Computed values

Task: estimate the r2SCAN+U result for ZnIn₂VO₆ (P1).
Answer: effective density of states in the valence band at 300 K 3.4e+20 cm⁻³, ΔE to next VB (same spin) 1.13 eV and energy spacing ΔE between the α- and β-spin valence-band tops 1.12 eV

Q: What does r2SCAN meta-GGA give for K₂In₂RuO₆ (C2/m)?
A: The effective density of states in the valence band at 300 K is 2.5e+20 cm⁻³, the ΔE to next VB (same spin) is 1.81 eV and the energy spacing ΔE between the α- and β-spin valence-band tops is 0.69 eV.